DFT results

| Crystal | System | Functional | Remark | VRH bulk modulus [GPa] | G_H [GPa] |
|---|---|---|---|---|---|
| Sc-Mo co-doped m-HfO2 (P21/c), 12.5 cat% Sc and 6.25 cat% Mo | stress-free, one quasi-random Hf26Sc4Mo2O64 cell | r²SCAN+rVV10 | not checked against measurements | 175 | 98 |
| polar orthorhombic (Pca21) ZrO2 with Ba on 3.12% of the cation sites and W on 3.12% of the cation sites | stress-free, one quasi-random Zr30BaWO64 cell | LDA | not checked against measurements; uncertain, as one strain is very soft | 204 | 100 |
| P21/c monoclinic phase of Hf0.75Zr0.25O2 with Ti dopants occupying 6.25% of cation sites | stress-free, one quasi-random Hf23Zr7Ti2O64 cell | r²SCAN+rVV10 | not checked against measurements | 185 | 99 |
| polar orthorhombic (Pca21) ZrO2 with Mg on 6.25% of the cation sites and W on 6.25% of the cation sites | stress-free, one quasi-random Zr28Mg2W2O64 cell | HSE06 | not checked against measurements | 167 | 95 |